Relaxed structures from a DFT study of ZnEt2 adsorbed on β-Si3N4(0001) with 6.0 Cl and 6.0 NH per nm²

They can include metastable forms and reference structures, such as a clean host or a free molecule. Learned potentials proposed many of the starting structures, and made any amorphous part.

A slab (C4Cl9H37N60Si45Zn), relaxed in r2SCAN+rVV10 with the first 60 atoms held:
156
Lattice="13.1581 0 0 -6.5791 11.3953 0 0 0 33" pbc="T T F"
H 10.907 0.976 5
H 6.859 1.361 5
H 1.971 1.461 5
H 4.328 4.775 5
H 0.28 5.159 5
H 8.55 5.26 5
H -2.251 8.573 5
H 6.859 8.957 5
H 1.971 9.058 5
H 4.546 1.866 5.36
H -0.657 2.727 5.36
H 9.268 3.005 5.359
H -2.033 5.664 5.36
H 5.922 6.525 5.36
H 2.689 6.803 5.359
H 4.546 9.463 5.36
H -0.657 10.323 5.36
H -3.89 10.602 5.359
N 8.772 0 6.197
Si 10.487 0.212 6.197
Si 7.731 1.379 6.197
Si 1.52 2.207 6.197
N -0.203 2.392 6.197
N 4.609 2.426 6.197
N 8.752 2.779 6.197
N 2.193 3.798 6.197
Si 3.908 4.011 6.197
Si 1.152 5.177 6.197
Si 8.099 6.006 6.197
N -1.97 6.225 6.197
N 6.376 6.191 6.197
N 2.173 6.577 6.197
N -4.386 7.597 6.197
Si -2.672 7.809 6.197
Si 7.731 8.975 6.197
Si 1.52 9.804 6.197
N -0.203 9.989 6.197
N 4.609 10.023 6.197
N -4.406 10.375 6.197
N 4.386 0 7.649
N 10.985 1.02 7.649
N 1.97 1.372 7.649
N 6.782 1.406 7.649
Si 5.059 1.591 7.649
Si -1.152 2.42 7.649
Si 9.251 3.586 7.649
N -2.193 3.799 7.649
N 4.406 4.818 7.649
N 0.203 5.205 7.649
N 8.549 5.171 7.649
Si -1.52 5.389 7.649
Si 5.427 6.218 7.649
Si 2.672 7.384 7.649
N 4.386 7.597 7.649
N -2.173 8.617 7.649
N 1.97 8.969 7.649
N 6.782 9.003 7.649
Si 5.059 9.188 7.649
Si -1.152 10.017 7.649
Si -3.908 11.183 7.649
Si 10.49 0.206 9.098
Si 7.736 1.382 9.097
Si 1.512 2.205 9.108
N -0.215 2.391 9.093
N 4.619 2.418 9.099
N 8.752 2.789 9.096
N 2.194 3.797 9.108
Si 3.909 4.003 9.1
Si 1.158 5.179 9.096
Si 8.09 6.008 9.097
N -1.959 6.218 9.097
N 6.363 6.188 9.099
N 2.176 6.587 9.096
N -4.386 7.597 9.107
Si -2.669 7.802 9.098
Si 7.738 8.983 9.098
Si 1.514 9.804 9.099
N -0.213 9.984 9.098
N 4.619 10.015 9.099
N -4.399 10.384 9.097
N 2.194 11.393 9.106
N 10.97 1.028 10.549
N 0.209 5.186 10.548
N 1.975 1.379 10.553
N 6.788 1.384 10.552
Si 5.07 1.585 10.556
Si -1.157 2.421 10.553
Si 9.247 3.598 10.553
N 10.96 3.802 10.637
N 4.386 4.822 10.554
N 8.558 5.183 10.55
Si -1.507 5.383 10.554
Si 5.416 6.208 10.559
Si 2.669 7.389 10.558
N -2.185 8.618 10.553
N 1.983 8.976 10.552
N 6.79 8.996 10.554
Si 5.071 9.184 10.558
Si -1.158 10.008 10.558
Si -3.911 11.201 10.556
N 4.386 7.597 10.65
N -2.191 11.391 10.651
N -0.146 2.425 11.906
N 4.587 2.477 11.921
N 8.725 2.724 11.919
N 6.438 6.198 11.922
N -2.003 6.27 11.921
N 2.146 6.506 11.919
N -0.139 9.989 11.924
N 4.585 10.079 11.925
N -4.427 10.328 11.931
Si 10.469 0.221 11.987
Si 7.742 1.354 11.989
Si 3.882 4.01 11.997
Si 1.171 5.125 11.981
Si 8.114 6.024 11.99
Si -2.689 7.809 11.99
Si 7.742 8.957 11.993
Si 1.54 9.816 11.993
Si 1.538 2.166 12.055
N 2.198 3.773 12.09
N -4.383 7.599 12.065
N 2.198 11.392 12.063
H 4.67 1.976 12.795
H -0.623 2.659 12.767
H 9.18 2.991 12.782
H -2.034 5.731 12.777
H 5.978 6.451 12.787
H 2.619 6.752 12.779
H 4.561 9.544 12.784
H -0.592 10.262 12.786
H -3.878 10.507 12.763
H 1.107 0.46 13.718
C 1.745 1.347 13.716
H 3.737 0.408 13.809
Cl 10.969 1.099 13.801
Cl 6.745 1.354 13.805
Cl 4.407 4.892 13.797
Cl 8.626 5.145 13.793
Cl 0.132 5.174 13.791
Cl -2.185 8.687 13.799
Cl 2.053 8.935 13.793
Cl 6.73 8.952 13.802
H 1.217 2.082 14.345
C 3.084 1.066 14.393
H 3.631 1.991 14.588
H 2.933 0.589 15.362
H 10.886 3.746 15.455
H -1.869 6.219 15.853
C -1.937 4.109 16.431
Zn -0.052 3.789 16.552
C -2.314 5.582 16.62
H 9.761 5.722 16.562
Cl 1.995 3.44 16.83
H 10.725 3.483 17.179
H -1.989 5.965 17.589
